Calculated properties

Ge1 Mo1 Si1 (space group Pmn21, #31), (100) slab, 6.7-Å-thick slab; LDA; surface energy 2.34 J m⁻²
omega-Zr (space group P6/mmm), (0001) surface, 11.4 Å film; EAM (force field); surface energy 1.68 J m⁻² [observed: Zr (α (hcp), P63/mmc): mean surface energy = 1.9 J/m²]
As2 Pd2 Sr1 (space group I4/mmm, #139), (100) slab, 8.7-Å-thick slab; PBEsol; surface energy 0.88 J m⁻²
Hg3 In1 (space group Pmmn, #59), (100) slab, 8.5-Å-thick slab; PBE; surface energy 0.18 J m⁻²